Computed values

* Si(100)-(2×1) with one OH and one H coadsorbed on each dimer in a non-alternating arrangement along the row, surface Si atom (bonded to H and 2 Si, and to Br of the adsorbate; 1.6 Å below the adsorbate-free surface's top heavy atom) beside reacted Br2 (split into 2 × Br (on Si)), coverage = 0.85/nm2: HSE06 ΔSCF on r2SCAN+rVV10 geometries (remark: its lab check passed, but had no case like this; the surface is metastable, as it has a lower form; other products may be lower) Si 2p3/2 BE (vs. E_vac of the adsorbate-free surface, one-point calibration to experiment) 104.80 eV, Si 2p3/2 CLS relative to the substrate component 1.12 eV
* bare MgO(100), Si atom (bonded to 2 H and 2 I, and to O of the surface) of intact adsorbed SiH2I2, coverage 0.71 per nm²: r2SCAN ΔSCF on r2SCAN+rVV10 geometries (remark: its lab check passed, but had no case like this) Si 2p3/2 BE (vs. E_vac of the adsorbate-free surface, one-point calibration to experiment) 106.05 eV
* (1̄11) face of monoclinic-phase HfO₂ hydroxylated to 2.3 terminal and 2.3 bridging OH nm⁻² with 2.3 coadsorbed H₂O nm⁻², Si atom (in SiH3; bonded to 3 H, and to O of the surface) of the adsorbed product of the step O-H* + SiH3(NiPr2) → O-SiH3* + HNiPr2, coverage = 0.76/nm2: r2SCAN ΔSCF on r2SCAN+rVV10 geometries (remark: its lab check passed, but had no case like this; the product may have lower forms) Si 2p3/2 BE (vs. E_vac of the adsorbate-free surface, one-point calibration to experiment) 106.11 eV
* clean β-Si₃N₄(0001) slab, surface Si atom (bonded to 3 N, and to O of the adsorbate; 0.3 Å below the adsorbate-free surface's top heavy atom; Si-N 1.69 to 1.78 Å, Si-adsorbate O 1.68 Å) beside intact adsorbed Mo(CO)6, coverage = 0.67/nm2: HSE06 ΔSCF on r2SCAN+rVV10 geometries (remark: its lab check passed, but had no case like this; the surface is metastable, as it has a lower form; at best metastable, as a reacted form is lower) Si 2p3/2 BE (vs. E_vac of the adsorbate-free surface, one-point calibration to experiment) 107.99 eV, Si 2p3/2 CLS relative to the substrate component 1.17 eV